{"formula": "Au1 Co1 Sn1", "sg": "#139", "case": "P = 12 GPa", "xc": "r²SCAN", "unit-cell parameter a [Å]": 3.945, "cell length c [Å]": 12.21, "density [g/cm^3]": 13.09, "mean distance to the closest neighbouring atom [Å]": 2.610, "min. Au–1NN distance [Å]": 2.605, "d_max from Au to its first coordination shell [Å]": 2.789}
{"formula": "C1 Si1 Zr2", "sg": "#194", "case": "(0001) plane strained biaxially by -0.5%", "xc": "r²SCAN", "unit-cell parameter a [Å]": 3.308, "cell length c [Å]": 13.61, "density [g/cm^3]": 5.731, "mean distance to the closest neighbouring atom [Å]": 2.441, "min. C–1NN distance [Å]": 2.307, "d_max from C to its first coordination shell [Å]": 2.307}
{"formula": "Co3 Ti5", "sg": "#123", "case": "P = 3 GPa", "xc": "r²SCAN", "unit-cell parameter a [Å]": 2.973, "cell length c [Å]": 12.59, "density [g/cm^3]": 6.213, "mean distance to the closest neighbouring atom [Å]": 2.575, "min. Co–1NN distance [Å]": 2.564, "d_max from Co to its first coordination shell [Å]": 2.973}
{"formula": "Se4 Te2 V1 W2", "sg": "#156", "case": "(0001) plane strained biaxially by -1%", "xc": "rVV10", "unit-cell parameter a [Å]": 3.390, "cell length c [Å]": 20.88, "density [g/cm^3]": 7.908, "mean distance to the closest neighbouring atom [Å]": 2.619, "min. V–1NN distance [Å]": 2.693, "d_max from V to its first coordination shell [Å]": 2.696}
{"formula": "B2Al5P7", "sg": "R3m", "case": "at 4 GPa", "xc": "r²SCAN", "unit-cell parameter a [Å]": 3.636, "cell length c [Å]": 63.65, "density [g/cm^3]": 2.552, "mean distance to the closest neighbouring atom [Å]": 2.175, "min. P–1NN distance [Å]": 1.957, "d_max from P to its first coordination shell [Å]": 2.339}
{"formula": "La5RuSe4", "sg": "I4/m", "xc": "r²SCAN", "unit-cell parameter a [Å]": 9.600, "cell length c [Å]": 6.252, "density [g/cm^3]": 6.407, "mean distance to the closest neighbouring atom [Å]": 2.907}
{"formula": "Fe4 Pd1 Pt1", "sg": "#216", "xc": "GGA-PBEsol", "unit-cell parameter a [Å]": 6.653, "density [g/cm^3]": 11.84, "mean distance to the closest neighbouring atom [Å]": 2.485, "min. Pt–1NN distance [Å]": 2.758, "d_max from Pt to its first coordination shell [Å]": 2.881}
{"formula": "Cd2 Hg1 S4 Zn1", "sg": "#6", "case": "(001) plane strained biaxially by +1.5%", "xc": "r²SCAN", "unit-cell parameter a [Å]": 6.778, "lattice parameter b [Å]": 4.124, "cell length c [Å]": 6.970, "density [g/cm^3]": 5.277, "mean distance to the closest neighbouring atom [Å]": 2.456, "min. Hg–1NN distance [Å]": 2.551}
{"formula": "Ni1 P1 Sb1 Zr2", "sg": "#194", "case": "(0001) plane strained biaxially by +3.6%", "xc": "r²SCAN", "unit-cell parameter a [Å]": 3.979, "cell length c [Å]": 13.77, "density [g/cm^3]": 6.927, "mean distance to the closest neighbouring atom [Å]": 2.634, "min. Sb–1NN distance [Å]": 2.910, "d_max from Sb to its first coordination shell [Å]": 2.910}
{"formula": "C1 S14", "sg": "#166", "case": "P = 1 GPa", "xc": "HSE06+D3", "unit-cell parameter a [Å]": 10.66, "cell length c [Å]": 11.36, "density [g/cm^3]": 2.052, "mean distance to the closest neighbouring atom [Å]": 1.936, "min. C–1NN distance [Å]": 1.541, "d_max from C to its first coordination shell [Å]": 1.541, "lab value": "C1 S14 (rhombohedral, R-3m) at ambient pressure: a = 10.668, c = 11.551 Å (single crystal, X-ray diffraction)"}
{"formula": "Ge3 H3 O6 Sc1", "sg": "#160", "case": "P = 3 GPa", "xc": "r²SCAN", "unit-cell parameter a [Å]": 11.14, "cell length c [Å]": 4.592, "density [g/cm^3]": 3.650, "mean distance to the closest neighbouring atom [Å]": 1.403, "min. Sc–1NN distance [Å]": 2.009, "d_max from Sc to its first coordination shell [Å]": 2.231}
{"formula": "W3S2Se2Te2", "sg": "P3m1", "xc": "HSE06+D3", "unit-cell parameter a [Å]": 3.296, "cell length c [Å]": 20.41, "density [g/cm^3]": 8.895, "mean distance to the closest neighbouring atom [Å]": 2.508, "min. W–1NN distance [Å]": 2.409, "d_max from W to its first coordination shell [Å]": 2.690}